First-principles data

BEEF-vdW run on Co6CuAg2Al6 (Fmmm) (remark: doubtful: it includes the strain energy of another functional's geometry) finished: mixing enthalpy with respect to I4/mmm Co2CuAl2 and I4/mmm Co2AgAl2 = 13.25 meV/atom
BEEF-vdW run on Co6Cu2AgAl6 (Fmmm) (remark: doubtful: it includes the strain energy of another functional's geometry) finished: mixing enthalpy with respect to I4/mmm Co2CuAl2 and I4/mmm Co2AgAl2 = 15.73 meV/atom